Cd₂SiTe₄ (I4̄), (123) surface
functional: r²SCAN+rVV10
surface energy per unit area: 0.5 J/m^2

Fe₂GeO₅ (P1̄), (010) surface
functional: r²SCAN+U
surface energy per unit area: 1.0 J/m^2

barium chromium sulfide Ba₃CrS₅ (P6₃/mcm), (101̄2) surface
functional: DFT-r2SCAN
remark: perhaps lowered by a distortion
surface energy per unit area: 0.5 J/m^2

intermetallic Zr₄CoGa₃ (Pmm2), (112) surface
functional: DFT-r2SCAN
surface energy per unit area: 1.8 J/m^2

intermetallic HfTa₂ (P6₃/mmc), (0001) surface
functional: DFT-r2SCAN
surface energy per unit area: 2.4 J/m^2

intermetallic Ag₆Au₇ (R3̄m), (011̄2) surface
functional: DFT-r2SCAN
surface energy per unit area: 0.9 J/m^2

iridium antimonide IrSb (P6₃/mmc), (101̄0) surface
functional: DFT-r2SCAN
surface energy per unit area: 1.0 J/m^2

titanium gallium boride Ti₅Ga₃B (P6₃/mcm), (112̄0) surface
functional: DFT-r2SCAN
surface energy per unit area: 2.1 J/m^2